Simulation summary

Mg2Fe3Sb (space group R-3m); r²SCAN; DOS at E_F 0.71 per eV per atom
AlFe₅Ti₄ (space group P4/mmm); r²SCAN; average volume per atom 12.4 A^3/atom
olivine-type LuLiSiO₄; r²SCAN + spin-orbit coupling; r2SCAN E_g w/ SOC 5.32 eV
C₁₂H₈FeN₂ (space group P2₁/m); r²SCAN+rVV10; CBM effective mass 3.30 m_e
RuEuO₄ (space group Pbcn), europium-151 Mössbauer spectra; r²SCAN; δ_IS (Eu, rel. to EuF₃) -0.1 mm/s
SnAu₃Ba₂Sb₄ (space group P-4m2); r²SCAN+rVV10; real part ε_1 of the complex permittivity for 633 nm light 0.95; imaginary part of the dielectric constant at a wavelength of 633 nm 19
ScAgTe₂ (space group R-3m); r²SCAN+rVV10; average QTAIM atomic volume of Ag 20.3 Å3; average QTAIM atomic volume of Sc 12.0 Å3; average QTAIM atomic volume of Te 36.6 Å3
Au₃Li (space group Pm-3m); r²SCAN; electronic density of states N(E_F) with SO coupling 0.29 per eV per atom